First-principles data

NiCu6Al7 in P2/m by r2SCAN meta-GGA => shear modulus (VRH average) 44.60 GPa, VRH Young's modulus 121.1 GPa, polycrystalline Poisson's ratio ν (Hill average) 0.357, speed of sound (longitudinal, polycrystalline) 5.847 km/s, isotropic aggregate VS 2.757 km/s, θD from elastic constants 395.8 K
hexagonal CsRbNaAs in P63mc, 2 GPa by r2SCAN meta-GGA => electron effective mass m* 0.19 m₀